Crystal; Case; Theory; Remark; Result
slab model of the orthorhombic Pca21 HfO₂ (110) surface (free-standing, 5 cation layers); polar c axis, bare surfaces; r2SCAN on r2SCAN+rVV10 geometries; not checked against measurements; "surface energy σ (mean of both faces) 1.93 J m-2; energy measured from that of the bulk P21/c monoclinic structure 938.6 meV per cation; parent-crystal ΔE vs. bulk monoclinic (P21/c) 61.7 meV per cation; absolute electrostatic potential energy difference between the vacuum regions on either side of the slab 0.11 eV"
a free-standing (010) film of 8 cation layers cut from monoclinic (P21/c) ZrO2; bare; LDA on r2SCAN+rVV10 geometries; not checked against measurements; "surface energy σ (mean of both faces) 1.60 J m-2; energy measured from that of the bulk P21/c monoclinic structure 334.1 meV per cation; absolute electrostatic potential energy difference between the vacuum regions on either side of the slab 0.00 eV"